Simulation summary

1. ordered Ti2HfIr2CoAl1.5Ga0.5 in Fmm2: OFR2 (remark: doubtful: it includes the strain energy of another functional's geometry) ΔE_mix vs. P-4m2 Ti2HfIr2CoAl2 and P-4m2 Ti2HfIr2CoGa2 2.167 meV/atom